Relaxed structures from a DFT study of interstitial W in Ge4Se3S (P-1)

They can include metastable forms and reference structures, such as a clean host or a free molecule. Learned potentials proposed many of the starting structures, and made any amorphous part.

A periodic cell (Ge32S8Se24W, charge -2), relaxed in r2SCAN+rVV10 with forces of up to 0.13 eV/Å left:
65
Lattice="-11.7588 0.0165 -0.0215 3.5389 -2.9523 -10.8487 -3.7098 -11.5476 0.0072" pbc="T T T"
Ge -11.761 -13.463 -9.529
Ge -5.852 -13.311 -9.524
Ge -9.392 -10.621 -9.465
Ge -6.964 -7.678 -9.507
Ge -1.125 -7.571 -9.435
Ge -4.453 -4.735 -9.35
Ge -3.498 -10.369 -9.333
Se -9.52 -8.076 -9.28
Ge 1.338 -4.902 -9.293
Se -8.346 -13.708 -9.245
Se -0.171 -10.948 -9.198
Se -6.02 -10.795 -9.156
Se -3.629 -7.827 -9.2
Se -7.003 -5.111 -9.24
Se -2.46 -13.948 -9.092
Se -1.147 -5.102 -8.836
S -8.975 -10.912 -7.074
Se -0.489 -8.08 -7.006
Se -6.868 -7.902 -6.987
S -9.741 -5.297 -6.981
S -4.146 -4.996 -6.986
Se -7.58 -2.254 -7.043
Se -1.698 -2.082 -6.997
S -3.153 -10.372 -6.944
Ge -8.792 -13.33 -6.729
Ge -0.757 -10.576 -6.683
Ge -6.636 -10.416 -6.652
Ge -9.547 -7.766 -6.707
Ge -7.345 -4.778 -6.716
Ge -2.863 -13.334 -6.593
Ge -4.016 -8.071 -6.607
Ge -1.969 -4.515 -6.394
Ge -2.076 -7.172 -5.164
Ge 0.708 -3.953 -5.205
Ge -5.396 -3.97 -4.162
Ge -8.958 -1.154 -4.167
Ge -3.099 -1.144 -4.152
Ge -4.306 -9.725 -4.078
Ge -10.362 -9.562 -4.103
W -1.21 -5.093 -4.109
Ge -7.992 -6.792 -4.044
Se -4.289 -12.291 -3.866
Se -10.186 -12.234 -3.866
Se -5.333 -6.48 -3.876
S -8.966 -3.571 -3.926
S -1.972 -9.296 -3.792
S -7.935 -9.23 -3.788
Se -10.984 -6.735 -3.745
S -3.045 -3.537 -3.544
Se -2.323 -6.283 -1.868
Se -11.966 -3.694 -1.897
Se -6.02 -3.56 -1.676
Se -9.45 -0.706 -1.66
Se -3.596 -0.609 -1.665
Se -4.871 -9.314 -1.628
Ge -7.423 -9.608 -1.453
Se -10.722 -9.451 -1.549
Se -8.227 -6.459 -1.526
Ge -8.559 -3.926 -1.51
Ge -13.256 -9.689 -1.426
Ge -4.835 -6.73 -1.441
Ge -0.187 -1.203 -1.418
Ge -6.111 -1.02 -1.407
Ge -10.799 -6.876 -1.301
Ge -2.548 -3.952 -0.995

A periodic cell (Ge32S8Se24W, charge -2, atomic moments summing to 1.5 μB), relaxed in r2SCAN+rVV10:
65
Lattice="-11.7588 0.0165 -0.0215 3.5389 -2.9523 -10.8487 -3.7098 -11.5476 0.0072" pbc="T T T"
Ge -11.745 -13.456 -9.522
Ge -5.821 -13.323 -9.478
Ge -9.394 -10.597 -9.467
Ge -6.969 -7.671 -9.501
Ge -1.113 -7.551 -9.528
Ge -3.492 -10.359 -9.357
Ge 1.343 -4.889 -9.393
Se -9.518 -8.058 -9.256
Ge -4.426 -4.742 -9.279
Se -8.317 -13.71 -9.237
Se -0.171 -10.94 -9.199
Se -6.006 -10.797 -9.159
Se -3.623 -7.809 -9.234
Se -6.981 -5.112 -9.228
Se -2.439 -13.929 -9.095
Se -1.122 -5.102 -9.08
S -8.964 -10.904 -7.076
S -3.16 -10.354 -6.961
Se -0.499 -8.024 -7.026
Se -6.865 -7.909 -6.977
S -9.766 -5.273 -7.003
Se -7.566 -2.251 -7.034
S -4.195 -4.958 -6.914
Se -1.689 -2.089 -6.947
Ge -8.78 -13.321 -6.738
Ge -0.763 -10.534 -6.696
Ge -6.624 -10.424 -6.66
Ge -4.017 -8.052 -6.667
Ge -9.569 -7.713 -6.666
Ge -7.337 -4.777 -6.713
Ge -2.852 -13.317 -6.605
Ge -1.929 -4.568 -6.438
Ge -2.068 -7.21 -5.183
Ge 0.738 -3.941 -5.214
Ge -5.42 -3.975 -4.174
Ge -8.96 -1.138 -4.165
Ge -3.1 -1.14 -4.154
Ge -10.301 -9.673 -4.105
Ge -4.337 -9.746 -4.092
Ge -7.939 -6.862 -4.067
W -1.214 -5.072 -4.046
Se -5.345 -6.493 -3.862
S -8.973 -3.554 -3.934
Se -10.169 -12.258 -3.833
Se -4.29 -12.302 -3.845
S -7.899 -9.291 -3.761
S -1.999 -9.302 -3.823
Se -11.074 -6.681 -3.751
S -3.081 -3.52 -3.512
Se -11.968 -3.691 -1.851
Se -2.37 -6.305 -1.835
Se -6.048 -3.568 -1.679
Se -9.453 -0.691 -1.655
Se -10.739 -9.436 -1.573
Se -4.87 -9.326 -1.624
Se -8.28 -6.457 -1.558
Se -3.566 -0.636 -1.641
Ge -8.597 -3.927 -1.511
Ge -13.272 -9.666 -1.447
Ge -7.404 -9.651 -1.403
Ge -4.861 -6.747 -1.405
Ge -0.19 -1.193 -1.38
Ge -10.832 -6.884 -1.288
Ge -6.072 -1.048 -1.331
Ge -2.556 -3.967 -0.953

A periodic cell (Ge32S8Se24W), relaxed in r2SCAN+rVV10 with forces of up to 0.19 eV/Å left:
65
Lattice="-11.7588 0.0165 -0.0215 3.5389 -2.9523 -10.8487 -3.7098 -11.5476 0.0072" pbc="T T T"
Ge -1.115 -7.698 -9.567
Ge -5.988 -13.463 -9.496
Ge -11.747 -13.429 -9.528
Ge -6.995 -7.626 -9.45
Ge -3.468 -10.592 -9.444
Ge -9.356 -10.47 -9.426
Ge 1.3 -4.829 -9.413
Se -2.499 -13.793 -9.264
Se -1.265 -5.157 -9.292
Se -6.006 -10.951 -9.163
Se -0.096 -10.904 -9.173
Se -3.62 -8.051 -9.225
Ge -4.552 -4.81 -9.242
Se -9.491 -7.955 -9.13
Se -7.044 -5.127 -8.982
Se -8.393 -13.816 -8.827
S -2.999 -10.925 -7.075
S -8.953 -10.825 -6.978
Se -0.755 -7.996 -7.033
S -3.971 -5.304 -6.95
S 1.288 -5.031 -7.02
Se -1.48 -2.353 -7.029
Se -7.651 -2.185 -6.966
Se -6.553 -8.072 -6.926
Ge -2.703 -13.33 -6.75
Ge -6.596 -10.56 -6.736
Ge -0.647 -10.516 -6.673
Ge -3.992 -7.727 -6.681
Ge -1.276 -4.976 -6.703
Ge -10.057 -7.349 -6.62
Ge -7.63 -4.716 -6.461
Ge -8.988 -13.151 -6.407
Ge -5.401 -4.299 -5.227
Ge -6.27 -12.784 -5.054
Ge -8.956 -1.164 -4.214
Ge -10.248 -9.669 -4.102
Ge -4.358 -9.625 -4.118
Ge -7.904 -6.947 -4.104
W -4.569 -2.221 -4.112
Ge -2.164 -6.742 -4.002
Ge 0.319 -3.849 -4.012
Se -4.18 -12.209 -3.936
Se -5.395 -6.504 -3.859
S -8.905 -3.554 -3.881
S -7.869 -9.367 -3.793
S -2.019 -9.262 -3.779
Se -11.368 -6.38 -3.814
S -2.646 -3.816 -3.692
Se -10.222 -12.177 -3.568
Se -5.755 -3.446 -1.983
Se -3.646 -0.822 -1.874
Se -9.495 -0.614 -1.69
Se -4.93 -9.364 -1.632
Se -10.825 -9.27 -1.613
Se -8.342 -6.395 -1.639
Ge -8.316 -3.815 -1.592
Ge -7.441 -9.848 -1.478
Ge -13.366 -9.615 -1.466
Se -2.443 -6.521 -1.478
Se -11.671 -3.561 -1.517
Ge -2.514 -3.916 -1.375
Ge -4.964 -6.794 -1.313
Ge -10.859 -6.724 -1.338
Ge -0.203 -1.06 -1.333
Ge -5.979 -1.144 -0.979

A periodic cell (Ge32S8Se24W, atomic moments summing to 1.5 μB), relaxed in r2SCAN+rVV10 with forces of up to 0.10 eV/Å left:
65
Lattice="-11.7588 0.0165 -0.0215 3.5389 -2.9523 -10.8487 -3.7098 -11.5476 0.0072" pbc="T T T"
Ge -1.11 -7.724 -9.566
Ge -5.927 -13.455 -9.462
Ge -11.713 -13.439 -9.513
Ge -6.99 -7.571 -9.48
Ge -3.46 -10.586 -9.433
Ge -9.329 -10.478 -9.406
Ge 1.303 -4.842 -9.411
Se -2.468 -13.806 -9.258
Se -1.254 -5.19 -9.284
Ge -4.538 -4.776 -9.276
Se -0.069 -10.912 -9.17
Se -3.615 -8.051 -9.218
Se -5.975 -10.954 -9.119
Se -9.482 -7.955 -9.139
Se -7.045 -5.045 -9.095
Se -8.355 -13.793 -8.842
S -2.976 -10.941 -7.068
S -8.899 -10.833 -6.959
Se -0.746 -8.021 -7.029
Se -6.58 -7.847 -6.968
S -3.958 -5.261 -6.975
S -10.465 -5.03 -7.034
Se -1.478 -2.395 -7.019
Se -7.644 -2.218 -6.946
Ge -2.714 -13.342 -6.752
Ge -12.376 -10.521 -6.701
Ge -6.532 -10.449 -6.67
Ge -4.04 -7.665 -6.689
Ge -1.24 -4.981 -6.697
Ge -10.055 -7.376 -6.634
Ge -7.616 -4.803 -6.58
Ge -8.991 -13.159 -6.434
Ge -5.443 -4.364 -5.278
Ge -6.356 -12.646 -5.125
Ge -9.001 -1.166 -4.176
Ge -10.237 -9.689 -4.126
Ge -4.343 -9.664 -4.126
Ge -7.929 -6.941 -4.116
W -4.602 -2.276 -4.088
Ge -2.115 -6.82 -4.02
Ge 0.361 -3.88 -4.025
Se -4.247 -12.217 -3.88
Se -5.423 -6.503 -3.892
S -7.859 -9.369 -3.814
S -1.986 -9.289 -3.781
Se -11.339 -6.406 -3.795
S -8.928 -3.562 -3.843
S -2.76 -3.772 -3.705
Se -10.254 -12.194 -3.536
Se -5.806 -3.45 -1.918
Se -3.664 -0.82 -1.858
Se -9.5 -0.624 -1.664
Se -10.8 -9.299 -1.622
Se -4.928 -9.34 -1.641
Se -8.328 -6.413 -1.626
Ge -7.438 -9.832 -1.486
Ge -13.337 -9.631 -1.453
Se -2.455 -6.507 -1.503
Ge -8.341 -3.836 -1.534
Se -11.744 -3.552 -1.543
Ge -2.557 -3.928 -1.363
Ge -10.834 -6.767 -1.309
Ge -4.972 -6.774 -1.327
Ge -0.229 -1.049 -1.309
Ge -5.982 -1.134 -0.93

A periodic cell (Ge32S8Se24W, charge -2), relaxed in r2SCAN+rVV10:
65
Lattice="-11.7588 0.0165 -0.0215 3.5389 -2.9523 -10.8487 -3.7098 -11.5476 0.0072" pbc="T T T"
Ge -5.908 -13.48 -9.452
Ge -11.679 -13.408 -9.49
Ge -1.12 -7.756 -9.544
Ge -3.457 -10.618 -9.405
Ge -6.986 -7.469 -9.429
Ge 1.316 -4.84 -9.401
Se -2.454 -13.803 -9.264
Ge -9.273 -10.444 -9.346
Se -1.248 -5.217 -9.312
Ge -4.556 -4.721 -9.322
Se -0.033 -10.855 -9.2
Se -3.635 -8.082 -9.204
Se -5.943 -11 -9.054
Se -9.48 -7.913 -9.138
Se -7.08 -4.93 -9.143
Se -8.348 -13.765 -8.838
S -2.921 -10.974 -7.056
Se -0.755 -8.037 -7.015
S -3.935 -5.225 -7.031
S -10.468 -5.012 -7.039
Se -1.472 -2.446 -7.037
Se -7.683 -2.146 -6.979
S -8.852 -10.809 -6.935
Se -6.646 -7.537 -6.917
Ge -12.311 -10.565 -6.723
Ge -4.116 -7.6 -6.69
Ge -1.24 -5.014 -6.733
Ge 1.011 -1.838 -6.75
Ge -10.063 -7.36 -6.638
Ge -7.53 -5.062 -6.594
Ge -6.448 -10.465 -6.54
Ge -9.064 -13.152 -6.386
Ge -5.45 -4.31 -5.312
Ge -6.457 -12.659 -5.206
Ge -10.22 -9.718 -4.163
Ge -9.016 -1.165 -4.15
Ge -4.323 -9.69 -4.122
Ge -7.89 -6.962 -4.097
W -4.609 -2.31 -4.135
Ge -2.186 -6.709 -4.021
Ge 0.275 -3.823 -3.988
Se -4.278 -12.251 -3.89
S -7.835 -9.395 -3.821
S -1.986 -9.287 -3.785
Se -5.405 -6.507 -3.839
Se -11.388 -6.362 -3.804
S -8.954 -3.542 -3.828
S -2.718 -3.888 -3.68
Se -10.238 -12.224 -3.574
Se -5.807 -3.469 -1.937
Se -3.665 -0.86 -1.892
Se -10.802 -9.288 -1.655
Se -4.918 -9.387 -1.624
Se -8.345 -6.418 -1.632
Se -9.488 -0.63 -1.647
Ge -7.426 -9.882 -1.496
Ge -13.346 -9.621 -1.482
Se -2.447 -6.556 -1.478
Ge -8.349 -3.826 -1.545
Se -11.733 -3.563 -1.501
Ge -2.571 -3.961 -1.379
Ge -10.859 -6.759 -1.338
Ge -4.968 -6.824 -1.304
Ge -0.237 -1.049 -1.346
Ge -5.994 -1.146 -0.971

A periodic cell (Ge32S8Se24W, charge -2, atomic moments summing to 1.5 μB), relaxed in r2SCAN+rVV10 with forces of up to 0.20 eV/Å left:
65
Lattice="-11.7588 0.0165 -0.0215 3.5389 -2.9523 -10.8487 -3.7098 -11.5476 0.0072" pbc="T T T"
Ge -5.897 -13.489 -9.559
Ge -1.133 -7.741 -9.545
Ge -11.646 -13.413 -9.423
Ge -3.441 -10.622 -9.4
Ge -6.985 -7.46 -9.441
Ge 1.301 -4.831 -9.392
Ge -4.551 -4.715 -9.396
Se -2.433 -13.798 -9.258
Ge -9.243 -10.435 -9.298
Se -1.26 -5.211 -9.29
Se -0.001 -10.855 -9.183
Se -3.643 -8.083 -9.207
Se -7.075 -4.918 -9.156
Se -8.323 -13.785 -9.106
Se -5.925 -11.005 -9.08
Se -9.477 -7.896 -9.143
Se -1.494 -2.425 -7.07
S -2.908 -10.967 -7.049
Se -0.744 -8.03 -7.018
S -3.955 -5.169 -7.034
S 1.281 -5.013 -7.006
S -8.847 -10.744 -6.897
Se -6.642 -7.545 -6.927
Se -7.686 -2.134 -6.914
Ge -2.688 -13.379 -6.747
Ge -12.298 -10.551 -6.724
Ge -4.113 -7.554 -6.708
Ge -1.249 -4.958 -6.7
Ge -6.428 -10.474 -6.577
Ge -10.055 -7.348 -6.648
Ge -7.531 -5.07 -6.615
Ge -8.977 -13.162 -6.453
Ge -5.454 -4.354 -5.322
Ge -6.456 -12.653 -5.224
Ge -10.22 -9.707 -4.179
Ge -9.027 -1.185 -4.156
Ge -4.339 -9.682 -4.136
Ge -7.907 -6.969 -4.101
W -4.603 -2.312 -4.062
Ge -2.128 -6.841 -4.015
Ge 0.299 -3.869 -4.005
Se -4.312 -12.232 -3.909
Se -5.421 -6.502 -3.859
S -7.84 -9.394 -3.809
S -1.98 -9.325 -3.76
Se -11.358 -6.401 -3.777
S -8.969 -3.564 -3.812
S -2.777 -3.831 -3.656
Se -10.259 -12.205 -3.552
Se -5.853 -3.482 -1.892
Se -3.673 -0.844 -1.832
Se -9.527 -0.645 -1.657
Se -4.916 -9.37 -1.629
Se -10.776 -9.31 -1.646
Se -8.343 -6.424 -1.624
Ge -7.429 -9.856 -1.466
Se -2.454 -6.562 -1.488
Ge -8.373 -3.837 -1.505
Se -11.783 -3.563 -1.522
Ge -13.307 -9.656 -1.422
Ge -0.285 -1.055 -1.353
Ge -10.845 -6.793 -1.297
Ge -4.972 -6.808 -1.309
Ge -2.602 -3.989 -1.341
Ge -6.008 -1.147 -0.937

A periodic cell (Ge32S8Se24W, charge -1, atomic moments summing to 0.8 μB), relaxed in r2SCAN+rVV10 with forces of up to 0.14 eV/Å left:
65
Lattice="-11.7588 0.0165 -0.0215 3.5389 -2.9523 -10.8487 -3.7098 -11.5476 0.0072" pbc="T T T"
Ge -1.306 -7.579 -9.658
Ge -5.861 -13.434 -9.472
Ge -9.281 -10.585 -9.454
Ge -3.426 -10.444 -9.478
Ge -6.988 -7.655 -9.536
Ge 1.257 -4.792 -9.463
Ge -11.693 -13.507 -9.423
Se -9.491 -8.064 -9.416
Se -5.916 -10.877 -9.253
Ge -4.522 -4.794 -9.271
Se -2.463 -13.821 -9.163
Se -0.016 -10.967 -9.229
Se -3.701 -7.976 -9.154
Se -7.056 -5.155 -9.184
Se -1.273 -5.069 -9.186
Se -8.364 -13.764 -9.114
S -2.95 -10.878 -7.072
Se -0.764 -7.979 -7.121
S -10.042 -5.231 -7.117
S -8.82 -10.824 -7.001
Ge -10.088 -7.629 -6.984
Se -1.727 -2.153 -6.979
Se -6.66 -8.006 -6.939
S -4.122 -5.002 -6.882
Se -7.647 -2.285 -6.925
Ge -0.59 -10.519 -6.758
Ge -2.919 -13.259 -6.66
Ge -6.451 -10.527 -6.676
Ge -7.672 -4.898 -6.645
Ge -1.735 -4.692 -6.643
Ge -5.143 -1.774 -6.557
Ge -4.197 -7.396 -5.931
W -8.638 -8.865 -5.47
Ge -8.626 -6.709 -4.319
Ge -1.792 -7.089 -4.211
Ge -5.332 -3.944 -4.21
Ge -4.77 -9.671 -4.064
Ge 0.42 -3.794 -4.082
Ge -9.083 -1.117 -4.055
Ge -6.909 -12.567 -4.044
Ge -10.461 -9.614 -3.998
S -12.945 -9.393 -3.884
Se -5.464 -6.456 -3.892
Se -10.316 -12.177 -3.796
Se -4.379 -12.169 -3.824
S -7.153 -9.842 -3.831
S -2.994 -3.589 -3.819
Se -11.187 -6.259 -3.712
S -8.977 -3.492 -3.743
Se -8.247 -6.489 -1.713
Se -2.332 -6.545 -1.747
Se -5.964 -3.574 -1.693
Se -4.689 -9.341 -1.555
Se -11.88 -3.452 -1.629
Se -9.471 -0.635 -1.566
Se -10.51 -9.366 -1.52
Ge -2.621 -3.974 -1.502
Se -3.569 -0.768 -1.513
Ge -7.257 -9.729 -1.388
Ge -13.081 -9.64 -1.431
Ge -4.804 -6.808 -1.423
Ge -8.445 -3.971 -1.364
Ge -6.097 -1.069 -1.29
Ge -0.234 -0.947 -1.301
Ge -10.639 -6.839 -1.095

A periodic cell (Ge32S8Se24W, charge -1, atomic moments summing to 0.8 μB), relaxed in r2SCAN+rVV10 with forces of up to 0.10 eV/Å left:
65
Lattice="-11.7588 0.0165 -0.0215 3.5389 -2.9523 -10.8487 -3.7098 -11.5476 0.0072" pbc="T T T"
Ge -11.75 -13.448 -9.54
Ge -5.85 -13.317 -9.527
Ge -9.389 -10.604 -9.468
Ge -6.947 -7.675 -9.496
Ge -3.496 -10.373 -9.366
Ge -1.114 -7.573 -9.443
Se -9.501 -8.059 -9.263
Ge 1.363 -4.882 -9.299
Ge -4.431 -4.73 -9.331
Se -8.34 -13.709 -9.233
Se -0.168 -10.937 -9.203
Se -6.016 -10.8 -9.161
Se -3.622 -7.825 -9.24
Se -6.977 -5.112 -9.218
Se -2.448 -13.93 -9.093
Se -1.124 -5.103 -8.845
S -8.975 -10.897 -7.074
S -3.158 -10.373 -6.969
Se -0.474 -8.065 -7.001
Se -6.837 -7.922 -6.975
S -9.736 -5.284 -6.976
S -4.123 -4.998 -6.958
Se -7.579 -2.242 -7.047
Se -1.677 -2.088 -6.983
Ge -8.795 -13.308 -6.73
Ge -0.758 -10.567 -6.695
Ge -6.632 -10.434 -6.656
Ge -4.015 -8.075 -6.673
Ge -9.537 -7.745 -6.685
Ge -7.345 -4.755 -6.709
Ge -2.847 -13.311 -6.608
Ge -1.945 -4.503 -6.439
Ge -2.082 -7.221 -5.177
Ge 0.749 -3.922 -5.211
Ge -5.415 -3.976 -4.174
Ge -8.969 -1.127 -4.169
Ge -10.318 -9.663 -4.097
Ge -4.338 -9.733 -4.09
Ge -7.94 -6.864 -4.064
W -1.207 -5.072 -4.098
Ge -3.101 -1.135 -4.14
Se -10.174 -12.252 -3.853
Se -4.292 -12.291 -3.856
Se -5.346 -6.491 -3.867
S -8.973 -3.552 -3.945
S -7.909 -9.288 -3.77
S -2.001 -9.291 -3.804
Se -11.078 -6.685 -3.77
S -3.07 -3.525 -3.516
Se -11.976 -3.699 -1.88
Se -2.363 -6.281 -1.85
Se -6.053 -3.559 -1.694
Se -9.456 -0.701 -1.661
Se -10.745 -9.425 -1.567
Se -4.877 -9.321 -1.627
Se -8.286 -6.455 -1.563
Se -3.587 -0.63 -1.64
Ge -8.596 -3.925 -1.516
Ge -13.275 -9.685 -1.425
Ge -7.413 -9.64 -1.417
Ge -4.862 -6.744 -1.415
Ge -0.192 -1.201 -1.405
Ge -6.101 -1.033 -1.375
Ge -10.84 -6.871 -1.294
Ge -2.549 -3.961 -0.953

A periodic cell (Ge32S8Se24W, charge +1, atomic moments summing to 0.8 μB), relaxed in r2SCAN+rVV10 with forces of up to 0.10 eV/Å left:
65
Lattice="-11.7588 0.0165 -0.0215 3.5389 -2.9523 -10.8487 -3.7098 -11.5476 0.0072" pbc="T T T"
Ge -1.114 -7.679 -9.574
Ge -5.962 -13.475 -9.494
Ge -11.724 -13.416 -9.521
Ge -3.45 -10.583 -9.452
Ge -9.363 -10.473 -9.452
Ge -6.995 -7.647 -9.464
Ge 1.304 -4.828 -9.409
Se -2.473 -13.793 -9.25
Se -1.26 -5.143 -9.279
Se -5.994 -10.959 -9.162
Se -0.093 -10.901 -9.164
Se -3.619 -8.045 -9.228
Ge -4.544 -4.836 -9.23
Se -9.487 -7.965 -9.13
Se -7.037 -5.148 -8.987
Se -8.372 -13.836 -8.834
S -2.998 -10.909 -7.08
S -8.947 -10.847 -6.982
Se -0.754 -7.987 -7.035
S -10.463 -5.018 -7.031
Se -1.467 -2.349 -7.025
Se -6.531 -8.104 -6.925
S -3.967 -5.31 -6.933
Se -7.633 -2.203 -6.94
Ge -2.701 -13.303 -6.75
Ge -6.609 -10.565 -6.778
Ge -0.647 -10.498 -6.665
Ge -3.967 -7.741 -6.682
Ge -1.259 -4.972 -6.682
Ge -10.061 -7.358 -6.621
Ge -7.648 -4.736 -6.491
Ge -8.983 -13.164 -6.449
Ge -5.421 -4.357 -5.243
Ge -6.272 -12.691 -5.112
Ge -8.973 -1.163 -4.212
Ge -10.246 -9.666 -4.099
Ge -4.361 -9.603 -4.111
Ge -7.922 -6.946 -4.108
W -4.569 -2.225 -4.098
Ge -2.116 -6.81 -4.009
Ge 0.376 -3.883 -4.033
Se -4.198 -12.182 -3.942
Se -5.412 -6.5 -3.869
S -8.914 -3.561 -3.869
S -7.869 -9.363 -3.791
S -2.006 -9.266 -3.776
Se -11.335 -6.409 -3.804
S -2.724 -3.725 -3.712
Se -10.244 -12.176 -3.545
Se -5.78 -3.441 -1.96
Se -3.662 -0.812 -1.855
Se -9.526 -0.614 -1.692
Se -10.812 -9.289 -1.602
Se -4.931 -9.346 -1.627
Se -8.333 -6.398 -1.634
Ge -8.326 -3.824 -1.565
Ge -7.446 -9.832 -1.471
Se -2.455 -6.483 -1.501
Se -11.725 -3.547 -1.548
Ge -13.351 -9.627 -1.446
Ge -2.54 -3.904 -1.357
Ge -4.97 -6.776 -1.31
Ge -10.845 -6.749 -1.322
Ge -0.247 -1.05 -1.347
Ge -5.986 -1.138 -0.947

A periodic cell (Ge32S8Se24W, charge +1, atomic moments summing to 0.8 μB), relaxed in r2SCAN+rVV10 with forces of up to 0.18 eV/Å left:
65
Lattice="-11.7588 0.0165 -0.0215 3.5389 -2.9523 -10.8487 -3.7098 -11.5476 0.0072" pbc="T T T"
Ge -1.311 -7.581 -9.705
Ge -11.688 -13.512 -9.474
Ge -5.856 -13.486 -9.477
Ge -3.353 -10.46 -9.476
Ge -7.006 -7.636 -9.52
Ge 1.233 -4.787 -9.474
Ge -9.293 -10.56 -9.417
Se -9.513 -8.031 -9.413
Se -0.002 -10.969 -9.25
Se -5.864 -10.912 -9.27
Ge -4.533 -4.777 -9.291
Se -2.46 -13.817 -9.191
Se -3.694 -7.999 -9.178
Se -7.08 -5.137 -9.197
Se -1.292 -5.077 -9.193
Se -8.369 -13.749 -9.1
S -2.924 -10.89 -7.083
Se -0.737 -7.991 -7.144
S -10.051 -5.203 -7.106
S -8.774 -10.813 -6.961
Se -6.661 -8.028 -6.951
Ge -10.095 -7.542 -7.032
Se -7.651 -2.294 -6.96
Se -1.714 -2.156 -6.986
S -4.145 -4.974 -6.904
Ge -12.325 -10.516 -6.806
Ge -2.902 -13.278 -6.692
Ge -6.368 -10.537 -6.738
Ge -7.631 -4.86 -6.708
Ge -1.744 -4.696 -6.663
Ge -5.163 -1.837 -6.54
Ge -4.216 -7.333 -5.956
W -8.653 -8.835 -5.463
Ge -1.787 -7.15 -4.267
Ge -5.379 -3.927 -4.197
Ge -6.869 -12.642 -4.05
Ge -4.753 -9.658 -4.09
Ge -8.973 -6.888 -4.052
Ge 0.418 -3.755 -4.057
Ge -9.06 -1.141 -4.078
Ge -10.485 -9.681 -4.005
S -12.933 -9.435 -3.89
Se -5.49 -6.414 -3.91
Se -10.296 -12.201 -3.811
Se -4.369 -12.155 -3.84
S -7.138 -9.666 -3.823
S -3.013 -3.554 -3.838
S -8.964 -3.539 -3.75
Se -11.256 -6.213 -3.498
Se -2.32 -6.526 -1.79
Se -8.264 -6.485 -1.696
Se -5.973 -3.564 -1.684
Se -4.657 -9.33 -1.584
Se -11.891 -3.405 -1.617
Se -9.453 -0.661 -1.579
Se -10.486 -9.419 -1.519
Ge -4.785 -6.797 -1.464
Ge -2.623 -3.955 -1.51
Se -3.541 -0.749 -1.537
Ge -13.062 -9.679 -1.43
Ge -7.223 -9.73 -1.355
Ge -8.464 -3.919 -1.371
Ge -6.073 -1.052 -1.288
Ge -0.228 -0.902 -1.319
Ge -10.607 -6.947 -0.833

A periodic cell (Ge32S8Se24W, charge +1, atomic moments summing to 2.4 μB), relaxed in r2SCAN+rVV10:
65
Lattice="-11.7588 0.0165 -0.0215 3.5389 -2.9523 -10.8487 -3.7098 -11.5476 0.0072" pbc="T T T"
Ge -1.129 -7.708 -9.567
Ge -11.75 -13.419 -9.532
Ge -5.932 -13.431 -9.465
Ge -7.001 -7.594 -9.48
Ge -3.457 -10.577 -9.435
Ge -9.353 -10.488 -9.414
Ge 1.269 -4.825 -9.419
Se -1.291 -5.16 -9.296
Ge -4.568 -4.795 -9.273
Se -2.502 -13.796 -9.249
Se -5.985 -10.94 -9.16
Se -0.092 -10.904 -9.161
Se -3.629 -8.042 -9.22
Se -9.489 -7.968 -9.136
Se -7.061 -5.074 -9.066
Se -8.371 -13.802 -8.896
S -3.003 -10.922 -7.061
S -8.895 -10.852 -6.955
Se -0.767 -7.998 -7.033
Se -6.574 -7.909 -6.968
S -4.005 -5.244 -6.959
S 1.259 -5.035 -7.025
Se -1.543 -2.352 -6.99
Se -7.648 -2.204 -6.946
Ge -2.763 -13.321 -6.742
Ge -0.643 -10.513 -6.668
Ge -6.526 -10.446 -6.72
Ge -4.028 -7.67 -6.682
Ge -1.29 -4.958 -6.694
Ge -10.08 -7.363 -6.639
Ge -7.689 -4.765 -6.564
Ge -8.993 -13.169 -6.522
Ge -5.505 -4.431 -5.243
Ge -6.296 -12.566 -5.051
Ge -9.01 -1.167 -4.172
Ge -10.24 -9.666 -4.112
Ge -4.317 -9.661 -4.114
Ge -7.937 -6.946 -4.104
W -4.593 -2.309 -4.064
Ge -2.096 -6.834 -4.016
Ge 0.394 -3.888 -4.025
Se -5.427 -6.528 -3.882
S -8.906 -3.566 -3.852
Se -4.188 -12.206 -3.829
S -7.864 -9.363 -3.811
S -1.965 -9.295 -3.772
Se -11.318 -6.419 -3.803
S -2.731 -3.771 -3.744
Se -10.246 -12.198 -3.638
Se -5.761 -3.489 -1.922
Se -3.615 -0.827 -1.875
Se -10.778 -9.306 -1.611
Se -4.916 -9.333 -1.632
Se -8.326 -6.417 -1.618
Se -9.452 -0.634 -1.64
Ge -7.426 -9.83 -1.487
Se -2.44 -6.507 -1.503
Ge -8.325 -3.846 -1.541
Se -11.697 -3.563 -1.542
Ge -13.312 -9.642 -1.442
Ge -2.501 -3.933 -1.383
Ge -10.833 -6.77 -1.307
Ge -4.956 -6.77 -1.301
Ge -0.169 -1.06 -1.251
Ge -5.922 -1.178 -0.967
